Simulation summary

When the gas-phase ion-pair formation e⁻ + BCl(NEtMe) → BCl⁻ + NEtMe⁺ (rearranged) + e⁻ is calculated with CCSD(T)//ωB97X-D3(BJ) (remark: not checked against measurements), the thermochemical reaction threshold ΔE(0 K) is 8.89 eV.
When the band of the bend of NH bonded to three Al (the highest in wavenumber of 3 such; one mode per cell) at the reacting site after the step N-H* + HfCl4 → N-HfCl3* + HCl on AlN(10-10), with one NH2 on each top Al and one H on each top N (0.9 nm² cell) is calculated with GGA-PBEsol (remark: the product may have lower forms), the harmonic wavenumber is 1085 1/cm.